First-principles data

| compound | case | theory | remark | energy change on adsorption of the intact molecule (negative if bound) [eV] |
|---|---|---|---|---|
| bare W(110) | tetrakis(ethylmethylamido)hafnium adsorbed on a full inhibitor layer of 3-hexyne (bound by hexyne → C6H9* + ½ H2; 3.4 per nm²), less one molecule per cell,, 1.48 nm² cell | rev-vdW-DF2//r2SCAN+rVV10 | not checked against measurements | -0.85 |
| methylated amorphous SiO2 as a model for SiOCH, with 2.8 Si–CH3 nm⁻² and 1.4 OH nm⁻² | HCOOH adsorbed, 1.45 nm² cell | ωB97M-V//r2SCAN+rVV10 | not checked against measurements; one patch of a glass that a learned potential made; the slab may have a lower form | -0.77 |
| amorphous HfO2 with 6.7 OH per nm² | tetrakis(tert-butoxo)hafnium adsorbed on a full inhibitor layer of acetylacetone (enol) (bound by Hacac + OH* → C5H7O2* + H2O; 3.3 per nm²), less one molecule per cell,, 1.19 nm² cell | rev-vdW-DF2//r2SCAN+rVV10 | not checked against measurements; crowded by its periodic images; one patch of a glass that a learned potential made | -0.76 |
| Ru(0001)-(1×1)-H with H in fcc sites | HfCl4 adsorbed, 1.01 nm² cell | r2SCAN+rVV10 | not checked against measurements | -0.50 |
| a-Al2O3 with a surface OH coverage of 7.2 per nm² | GaCl3 adsorbed on a full inhibitor layer of (dimethylamino)trimethylsilane (bound by SiMe3(NMe2) + H* → SiC3H9* + C2H7N; 2.7 per nm²), 1.11 nm² cell | rev-vdW-DF2//r2SCAN+rVV10 | not checked against measurements; one patch of a glass that a learned potential made; the slab has a lower form | -1.05 |
| amorphous Si3N4 with 4.3 NH2 and 4.3 NH per nm² | tricarbonyl(2,3-dimethylbutadiene)ruthenium adsorbed on a full inhibitor layer of acetic acid (bound by AcOH + NH2* → C2H3O2* + NH3; 4.3 per nm²), less one molecule per cell,, 1.16 nm² cell | rev-vdW-DF2//r2SCAN+rVV10 | not checked against measurements; one patch of a glass that a learned potential made; the slab has a lower form | -0.68 |
| Mo(110) (clean surface) | bis(cyclopentadienyl)dihydridomolybdenum adsorbed on a full inhibitor layer of (dimethylamino)trimethylsilane (bound by SiMe3(NMe2) → SiC5H14N* + ½ H2; 2.0 per nm²), less one molecule per cell,, 1.54 nm² cell | rev-vdW-DF2//r2SCAN+rVV10 | not checked against measurements | -2.43 |
| bare Cu(111) | bis(ethylcyclopentadienyl)ruthenium adsorbed on a full inhibitor layer of methanethiol (bound by MeSH → CH3S* + ½ H2; 6.1 per nm²), less one molecule per cell,, 1.48 nm² cell | optB88-vdW//r2SCAN+rVV10 | not checked against measurements; the inhibitors move aside, over an unknown barrier | -0.99 |